Crystal & Space group & Method & Remark & Result \\
\hline
La2TaIr3Si4 & P-4m2, No. 115 & r2SCAN meta-GGA & - & number of 5d electrons per lanthanum atom in filled states 2.2; E_F-referenced center of mass of the occupied La 5d partial DOS -2.94 eV; number of 4f electrons per lanthanum atom in filled states 0.2; E_F-referenced center of mass of the occupied La 4f partial DOS -1.90 eV; number of 5d electrons per tantalum atom in filled states 4.0; E_F-referenced center of mass of the occupied Ta 5d partial DOS -2.45 eV \\
Sb2P5O16 & Pc, No. 7 & r2SCAN meta-GGA & - & net magnetic moment μ 0.04 μB per atom \\
TiPdAuGa & F-43m, No. 216 & r2SCAN meta-GGA & - & real part of the dielectric function at 633 nm 8.4; absorptive part ε_2 of the complex permittivity for 633 nm light 13 \\
Mg2Rh6C & Fm-3m & r2SCAN meta-GGA & - & Im ε_inter at ħω = 3 eV 12; Im ε_inter at ħω = 5 eV 5.6 \\
Mn2CrVSe6 & R3, No. 146 & r2SCAN meta-GGA & - & net magnetic moment μ 1.30 μB per atom \\
huntite-type TbCr3(BO3)4 & - & r²SCAN+U & - & E_form -2.77 eV/atom \\
Ta2NbPt8 & C2/m, No. 12 & r2SCAN meta-GGA & - & mean atomic volume 15.9 Å^3/atom \\
ZnFeSi2O6 & C2/c, No. 15 & r²SCAN+U & - & K_0 96 GPa \\
Cu2InIrO6 & C2/c, No. 15 & r2SCAN meta-GGA & - & net magnetic moment μ 0.00 μB per atom \\
Zn2InSbO6 & C2/c, No. 15 & r2SCAN meta-GGA & - & m_e* 0.27 m_0 \\
VRhP & P-62m, No. 189 & r2SCAN meta-GGA & - & average spin moment per V atom including induced moments 1.75 Bohr magnetons \\
Sr3Ir & Cmcm, No. 63 & r²SCAN+rVV10 & metallic, and in good metals electrons carry most of the heat & B/G 1.77; longitudinal elastic wave velocity (v_l) 2.80 km/s; sound velocity v_T (shear mode) 1.59 km/s; Debye velocity 1.77 km/s; θ_D 160 K; κ_ph,min 0.31 W/(m·K) \\
La3IrGa & P-1, No. 2 & r2SCAN meta-GGA & - & elastic shear modulus 12.1 GPa; Young's modulus of elasticity 33.2 GPa; Poisson's ratio 0.37; ρ_calc 7.71 g/cm^3; bulk modulus 40.7 GPa; A_U 4.5 \\
Ba4Se3Br & I4/mmm, No. 139 & r²SCAN+rVV10 & - & resistivity–mean free path product along the worst axis 47.8 ×10⁻¹⁶ Ω m² \\
Bi3O2(AsO4)2 & P-1, No. 2 & r2SCAN meta-GGA & - & electron density-of-states effective mass 3.9 m_0; effective density of states in the conduction band at 300 K 1.9e+20 cm⁻³; separation between the lowest conduction band and the next one of the same spin 0.09 eV; effective mass of holes 12 m_0; valence band DOS mass 10 m_0; effective density of states in the valence band at 300 K 8.2e+20 cm⁻³ \\
K4(H3PO4)(HSO4)2(SO4) & P1, No. 1 & r2SCAN meta-GGA & - & elastic stiffness C11 41.3 GPa; elastic stiffness C12 12.1 GPa; elastic stiffness C13 14.7 GPa; elastic stiffness C22 44.8 GPa; elastic stiffness C23 24.9 GPa; elastic stiffness C33 61.5 GPa \\
C13H12O3 & P21, No. 4 & r²SCAN+rVV10 & - & elastic stiffness C44 5.8 GPa; elastic stiffness C55 8.6 GPa; elastic stiffness C66 5.3 GPa; elastic stiffness C15 6.4 GPa; elastic stiffness C25 -0.1 GPa; elastic stiffness C35 3.0 GPa \\
Rb2Au3Tl & Pmma, No. 51 & r2SCAN meta-GGA & - & number of 4p electrons per rubidium atom in filled states 6.0; E_F-referenced center of mass of the occupied Rb 4p partial DOS -12.58 eV; number of 5d electrons per gold atom in filled states 9.8; E_F-referenced center of mass of the occupied Au 5d partial DOS -4.14 eV; number of 6s electrons per thallium atom in filled states 1.5; E_F-referenced center of mass of the occupied Tl 6s partial DOS -6.51 eV \\
AgMgCrF6 & P-31c, No. 163 & r²SCAN+U & - & average net Bader charge per Ag atom 0.85 e; average net Bader charge per Mg atom 1.79 e; average net Bader charge per Cr atom 2.04 e; average net Bader charge per F atom -0.78 e \\
IrAu3Zn4 & P4/mmm, No. 123 & r2SCAN meta-GGA & - & average net Bader charge per Ir atom -0.73 e; average net Bader charge per Au atom -0.59 e; average net Bader charge per Zn atom 0.63 e \\
GdCrF6 & R-3, No. 148 & r²SCAN+U & - & m(Gd) 6.84 Bohr magnetons; m(Cr) -2.41 Bohr magnetons \\
SrMnSn2Br8 & P2/m, No. 10 & r²SCAN+U+rVV10 & - & shortest Mn–Br distance 2.69 Å; shortest Sn–Br distance 2.96 Å; shortest Sr–Br distance 3.01 Å \\
Sc3Cu3Ga8 & Immm, No. 71 & r2SCAN meta-GGA & - & real part of the dielectric function at 633 nm 3.8; absorptive part ε_2 of the complex permittivity for 633 nm light 30 \\
CaPtCuGa2 & I-4m2 & r2SCAN meta-GGA & - & unscreened plasma frequency 6.08 eV; RMS Fermi velocity 7.45 ×10⁵ m/s; ρλ 10.5 ×10⁻¹⁶ Ω m²; plasma frequency along the direction where it is lowest 5.41 eV; ħω_p (max) 6.39 eV; resistivity–mean free path product along the best axis 9.39 ×10⁻¹⁶ Ω m² \\